Simulation summary

MgY3O (211) (space group Pm-3m) was studied in DFT (r2SCAN), where its surface energy per unit area equals 1.20 J/m^2.
Within r2SCAN+rVV10, Zn16Cu7Hf6 (100) (space group Fm-3m) is found to have a surface energy per unit area of 1.92 J/m^2.
Within DFT (r2SCAN), SnNiDy (210) (space group Pnma) (no spin) is found to have a surface energy per unit area of 1.31 J/m^2.
PtNi4Y (111) (space group Cmmm) was studied in DFT (r2SCAN), where its surface energy per unit area equals 2.06 J/m^2.